- monoclinic La$_{5}$Sn$_{2}$O$_{12}$ [No. 12]: r²SCAN ΔH$_{f}$ -3.0 eV atom⁻¹
- cubic TiRuRhAl [No. 216]: LDA ΔH$_{f}$ -1.0 eV atom⁻¹
- hexagonal Ti$_{4}$Ni$_{3}$ [No. 191]: r²SCAN ΔH$_{f}$ -0.3 eV atom⁻¹
- rhombohedral cadmium zirconate (CdZrO$_{3}$) [No. 148]: rMS-RPBEl (remark: doubtful: it includes the strain energy of another functional's geometry) ΔH$_{f}$ -2.3 eV atom⁻¹
- Ta3Au3Zn3Al2Ga [P-1]: r²SCAN ΔH$_{f}$ -0.2 eV atom⁻¹
- tetragonal FeRh$_{4}$AuGa$_{2}$ [No. 123]: HSE06 (remark: doubtful: it includes the strain energy of another functional's geometry) ΔH$_{f}$ -0.6 eV atom⁻¹
- PdPt2Si4 [R-3m]: r²SCAN ΔH$_{f}$ -0.5 eV atom⁻¹
- rhombohedral CdFeC$_{2}$O$_{6}$ [No. 148]: r2SCAN+rVV10 (remark: doubtful: it includes the strain energy of another functional's geometry) ΔH$_{f}$ -1.5 eV atom⁻¹
- rhombohedral Zr$_{5}$Si$_{4}$ [No. 166]: r²SCAN ΔH$_{f}$ -0.6 eV atom⁻¹ [experiment: Zr5Si4 (P41212): formation enthalpy = -195.3 kcal/mol, or -0.941 eV/atom (298 K)]
- cubic SrPtSn [No. 198]: PBEsol ΔH$_{f}$ -0.8 eV atom⁻¹
- Sr2Y2CuAgO8 [Amm2]: MACE-MPA-0 (machine-learned potential) ΔH$_{f}$ -2.2 eV atom⁻¹
- Ru3Ni5 [Cmmm]: PBEsol ΔH$_{f}$ 0.1 eV atom⁻¹